| Compound | Case | Method | Remark | Shortest Ru–Ti interatomic distance involving the solute [Å] | Shortest Ru–Co interatomic distance involving the solute [Å] | Shortest Ru–Si interatomic distance involving the solute [Å] | QTAIM charge of the Ru solute [e] | Hirshfeld-partitioned magnetic moment of solute Ru [μB] | V_Voronoi of the Ru solute [Å³] |
|---|---|---|---|---|---|---|---|---|---|
| substitutional Ru on the Si site at the Si-terminated CoSi2(111)/Ti(0001) coincidence interface | most stable site, one solute atom per 0.86 nm², matched at 7:12 surface cells, rotated by 10.9°, Ti strained by -2.2% and -2.2% | r2SCAN meta-GGA | an idealized interface, with no sites tried inside the Ti; the partner has distorted; a lower, rearranged form isn't counted; the host has moments that may be an artifact; the interface was relaxed in a higher electronic state | 2.37 | 2.43 | 2.75 | -1.25 | 0.04 | 12.9 |